{"compound": "Y5As3", "space_group": "P63/mcm", "method": "r2SCAN", "width of the hyperbolic energy window [eV]": 0.00, "C*": 7, "lightness in CIE L*a*b* colour space": 67, "a* value": 5, "b* value": 4, "plasma energy (minimum over polarisation directions) [eV]": 2.14}
{"compound": "La₄In₃", "space_group": "I4/mmm, no. 139", "method": "r2SCAN", "width of the hyperbolic energy window [eV]": 0.00, "C*": 3, "lightness in CIE L*a*b* colour space": 82, "a* value": -1, "b* value": 3, "plasma energy (minimum over polarisation directions) [eV]": 1.64}
{"compound": "Nd₄SbTe₃", "space_group": "Pm3̄m, no. 221", "method": "r2SCAN", "width of the hyperbolic energy window [eV]": 0.00, "C*": 11, "lightness in CIE L*a*b* colour space": 53, "a* value": -6, "b* value": -9, "plasma energy (minimum over polarisation directions) [eV]": 4.85}
{"compound": "Cu5NiGa2S8", "space_group": "Imm2", "method": "r2SCAN", "width of the hyperbolic energy window [eV]": 0.00, "C*": 8, "lightness in CIE L*a*b* colour space": 45, "a* value": 5, "b* value": -7, "plasma energy (minimum over polarisation directions) [eV]": 1.68}
{"compound": "La₈Mg₂P₃S₆", "space_group": "P3̄m1, no. 164", "method": "r2SCAN+rVV10", "width of the hyperbolic energy window [eV]": 0.00, "C*": 14, "lightness in CIE L*a*b* colour space": 50, "a* value": -6, "b* value": -13, "plasma energy (minimum over polarisation directions) [eV]": 0.50}
{"compound": "AlTa₃N₄", "space_group": "Pm3̄m, no. 221", "method": "r2SCAN", "width of the hyperbolic energy window [eV]": 0.00, "C*": 4, "lightness in CIE L*a*b* colour space": 97, "a* value": -1, "b* value": 4, "plasma energy (minimum over polarisation directions) [eV]": 8.96}
{"compound": "PrNi12B6", "space_group": "Cmc21", "method": "r2SCAN", "width of the hyperbolic energy window [eV]": 0.00, "C*": 7, "lightness in CIE L*a*b* colour space": 79, "a* value": 0.00, "b* value": 7, "plasma energy (minimum over polarisation directions) [eV]": 1.53}
{"compound": "NiCu₃Ga₄Al₄", "space_group": "R3̄m, no. 166", "method": "r2SCAN", "width of the hyperbolic energy window [eV]": 0.00, "C*": 21, "lightness in CIE L*a*b* colour space": 75, "a* value": 17, "b* value": -12, "plasma energy (minimum over polarisation directions) [eV]": 7.11}
{"compound": "NbMo₂Al", "space_group": "P4₁22, no. 91", "method": "r2SCAN", "width of the hyperbolic energy window [eV]": 0.00, "C*": 2, "lightness in CIE L*a*b* colour space": 79, "a* value": 1, "b* value": -1, "plasma energy (minimum over polarisation directions) [eV]": 2.22}
{"compound": "rock-salt TbTe", "method": "r2SCAN+rVV10", "width of the hyperbolic energy window [eV]": 0.00, "C*": 37, "lightness in CIE L*a*b* colour space": 60, "a* value": 14, "b* value": 35, "plasma energy (minimum over polarisation directions) [eV]": 6.04}
{"compound": "PrTbTe2", "space_group": "R-3m", "method": "r2SCAN+rVV10", "width of the hyperbolic energy window [eV]": 0.00, "C*": 33, "lightness in CIE L*a*b* colour space": 56, "a* value": 23, "b* value": 24, "plasma energy (minimum over polarisation directions) [eV]": 5.03}
{"compound": "FeCo₂Si₆", "space_group": "P3̄m1, no. 164", "method": "r2SCAN", "width of the hyperbolic energy window [eV]": 0.00, "C*": 20, "lightness in CIE L*a*b* colour space": 63, "a* value": 20, "b* value": 3, "plasma energy (minimum over polarisation directions) [eV]": 4.33}
{"compound": "LiY₂MgSn₂Bi₂", "space_group": "P4̄m2, no. 115", "method": "r2SCAN+rVV10", "width of the hyperbolic energy window [eV]": 0.25, "C*": 5, "lightness in CIE L*a*b* colour space": 71, "a* value": 4, "b* value": -4, "plasma energy (minimum over polarisation directions) [eV]": 1.00}
{"compound": "Mn7Co", "space_group": "Im-3m", "method": "r2SCAN", "width of the hyperbolic energy window [eV]": 0.00, "C*": 4, "lightness in CIE L*a*b* colour space": 71, "a* value": 3, "b* value": 2, "plasma energy (minimum over polarisation directions) [eV]": 4.26}
{"compound": "MgSc₄Te₄Se", "space_group": "R3m, no. 160", "method": "r2SCAN+rVV10", "width of the hyperbolic energy window [eV]": 0.00, "C*": 4, "lightness in CIE L*a*b* colour space": 53, "a* value": -2, "b* value": -4, "plasma energy (minimum over polarisation directions) [eV]": 1.99}
{"compound": "Y₂Ge₃", "space_group": "Immm, no. 71", "method": "r2SCAN", "width of the hyperbolic energy window [eV]": 0.00, "C*": 1, "lightness in CIE L*a*b* colour space": 79, "a* value": -1, "b* value": 0.0, "plasma energy (minimum over polarisation directions) [eV]": 3.13}